DFT results

Task: estimate the LDA result for the (100) facet of PtSi2Zr (Pmn21, orthorhombic) (8.1 Å thin film).
Answer: work function 4.4 eV

Task: estimate the PBE result for neutral interstitial H in N3TaW2 (P-6m2, hexagonal) (24 atoms/cell).
Answer: greatest distance moved by any host atom 0.061 angstrom